Simulation summary

With r2SCAN, we obtain for NbVSi$_{4}$ [P2] an average volume per atom of 13.6 Å³/atom. Calculations on Mn$_{2}$CoSn$_{3}$ [Cmmm] with r2SCAN yield an average volume per atom of 19.3 Å³/atom.